SrAuO2 (C2/m, #12) was studied in r2SCAN meta-GGA, where its volume equals 15.9 Å³/atom.

Within GGA-PBEsol, MoPt3 (P6_3/mmc, #194) (in the MoNi3 lattice) is found to have a mean distance to the nearest neighbour of 2.483 Å and a mean distance from the Pt site to its 12 nearest neighbours of 2.534 Å.

Within r²SCAN-L, Ga5In3N5As3 (Pm, #6) is found to have a density of states within about 0.4 eV of the Fermi level of 0.196 states/eV per atom.

Within HSE06+D3, C14H14Cl2CdN2O (P-1, #2) (remark: doubtful) is found to have an electron effective mass of 3.74 m_e.

Within GGA-PBEsol, Sc3CoAg2 (P4/mmm, #123) is found to have a volume of 17.7 Å³/atom.

Within PET-MAD-S 1.6 (machine-learned potential), Hf3Ta2WN6 (P3m1, #156) is found to have a volume of 10.9 Å³/atom.

CsH3Cd2S2O10 (C2/m, #12) was studied in SevenNet-0 (machine-learned potential) (remark: doubtful: it relaxed to a cell whose proportions differ from the given one's by over 8%; without LO-TO splitting), where its highest zone-center phonon equals 3774 cm-1.

Within MEAM (force field), Mn3Fe4 (I4/mmm) is found to have a lowest optical phonon at the zone centre (negative if imaginary) of 113.3 cm⁻¹.